Calculated properties

r²SCAN+rVV10 predicts that the band of the O-H stretch of weakly hydrogen-bonded OH bonded to Si (the higher in wavenumber of 2 such; 2 modes per cell) at the reacting site before the step Hf-O-H* + ZrCl4 → Hf-O-ZrCl3* + HCl (earlier: HfCl4 binds at O-H and loses Cl as HCl, then H2O replaces the grafted group's Cl with OH, releasing HCl (three times)) on α-cristobalite SiO2(101) with 4.9 single silanols per nm² (1.6 nm² cell) (remark: such values missed their lab check in r2SCAN+rVV10; rough for a hydrogen-bonded group) has an anharmonic wavenumber ν̃_anh (Morse approximation) of 3571 1/cm.